[r2SCAN+rVV10] amorphous arsenic-tellurium (19 at.% As and 81 at.% Te) (remark: a learned potential made the glass): mass density = 5.59 g/cm³
[r2SCAN+rVV10] amorphous arsenic-tellurium-selenium (35 at.% As, 60 at.% Te and 5 at.% Se) (remark: a learned potential made the glass; this method failed its lab check; its conductivities tend to be low): k_AF (T = 100 K) = 0.125 W/(m·K), k_AF (T = 150 K) = 0.129 W/(m·K), k_AF (T = 200 K) = 0.131 W/(m·K), k_AF (T = 250 K) = 0.132 W/(m·K), k_AF (T = 400 K) = 0.133 W/(m·K), k_AF (T = 500 K) = 0.133 W/(m·K)
[DFT (r2SCAN)] amorphous germanium-antimony-tellurium-selenium (28 at.% Ge, 16 at.% Sb, 29 at.% Te and 27 at.% Se) (remark: a learned potential made the glass): low-frequency dielectric constant = 24.285
[r2SCAN with HSE06's shift] amorphous antimony-tellurium-selenium (31 at.% Sb, 62 at.% Te and 7 at.% Se) (remark: a learned potential made the glass; this method failed a lab check: Tauc gap, between like materials): calculated optical band gap E_g from the Tauc plot = 0.589 eV
[r2SCAN with HSE06's shift] amorphous Sn65In21Zn14 oxide (remark: a learned potential made the glass): index of refraction at 633 nm = 2.085
[r2SCAN+rVV10] amorphous Si₁₈.₈La₉Zr₈.₃O₅₆.₂N₇.₇ (remark: a learned potential made the glass; this method failed its lab check; its conductivities tend to be low): κ_AF at 300 K = 0.708 W/(m·K), thermal diffusivity at 300 K = 0.341 mm²/s
[r2SCAN+rVV10] amorphous Zn₁₉.₅In₁₄.₈Sn₈O₅₇.₇ (remark: a learned potential made the glass): mass density = 6.40 g/cm³
[r2SCAN+rVV10] amorphous germanium-selenium (8 at.% Ge and 92 at.% Se) (remark: a learned potential made the glass): mean Born effective charge (BEC) on germanium atoms = 2.40 e, mean Born effective charge (BEC) on selenium atoms = -0.21 e
[r2SCAN+rVV10] amorphous Si₃₀Ge₃.₃O₆₆.₇ (remark: a learned potential made the glass): high-frequency relative permittivity (ε_∞) = 2.15, ε_s = 3.87
[r2SCAN with HSE06's shift] amorphous arsenic-sulfur (42 at.% As and 58 at.% S) (remark: a learned potential made the glass; this method failed a lab check: Tauc gap, between like materials): calculated optical band gap E_g from the Tauc plot = 2.102 eV
[r2SCAN+rVV10] amorphous arsenic-antimony-phosphorus-selenium (17 at.% As, 23 at.% Sb, 9 at.% P and 51 at.% Se) (remark: a learned potential made the glass): mass density = 4.826 g/cm³, Young's modulus E = 20.375 GPa, mean coordination number ⟨r⟩ = 2.580, bond length averaged over all bonds = 2.537 Å, energy of formation = -0.075 eV per atom
[r2SCAN+rVV10] amorphous Si62H24N7O7 at 2.322 g/cm³ (remark: a learned potential made the glass; this method failed its lab check; its conductivities tend to be low): k_AF (T = 600 K) = 0.688 W/(m·K)